compound; symmetry; theory; remark; result
Li₂ReBr₆; P-31m, #162; HSE; "not the ground state; doubtful"; reciprocal of the direction-averaged inverse hole effective mass 1.354 m_e
Bi₄SSe₅; Cm, #8; GLLB-SC; -; reciprocal of the direction-averaged inverse hole effective mass 0.537 m_e
As₄S₃O; P1, #1; r2SCAN+D3(BJ); -; "reciprocal of the direction-averaged inverse hole effective mass 0.770 m_e; shear modulus (VRH average) 14.35 GPa; Hill Young's modulus EH 35.31 GPa; highest zone-center phonon frequency of the computed cell 532.6 cm-1; Poisson's ratio νH in the Hill approximation 0.231"
K₄Pt₂Te₃Se; Cm, #8; r²SCAN; -; "reciprocal of the direction-averaged inverse hole effective mass 1.421 m_e; ΔH_mix relative to K₂PtTe₂ (Immm) and K₂PtSe₂ (Immm) 10.63 meV/atom"
Rb₂TiCl₄Br₂; I4/mmm, #139; GGA-PBEsol; doubtful; reciprocal of the direction-averaged inverse hole effective mass 1.256 m_e
BeHg₃S₄; P-43m, #215; HSE; -; reciprocal of the direction-averaged inverse hole effective mass 0.871 m_e
Au₄GeO₄; P4₂/n, #86; TASK; -; reciprocal of the direction-averaged inverse hole effective mass 1.395 m_e
Bi2S3; P31c; r²SCAN; -; reciprocal of the direction-averaged inverse hole effective mass 0.493 m_e
Bi₃GaO₆; P2₁/c, #14; GGA-PBEsol; doubtful; reciprocal of the direction-averaged inverse hole effective mass 1.504 m_e
Cs₂GeF₂Br₂Cl₂; Fmmm, #69; r²SCAN; doubtful; reciprocal of the direction-averaged inverse hole effective mass 1.364 m_e
TiMn₂O₆; P-31m, #162; PBEsol+U; not the ground state; "reciprocal of the direction-averaged inverse hole effective mass 1.333 m_e; maximum spin magnetic moment on a single atom 2.837 μ_B"
Li₂Mg₃CdSc₂Te₈; C2, #5; DFT-LDA; doubtful; reciprocal of the direction-averaged inverse hole effective mass 0.927 m_e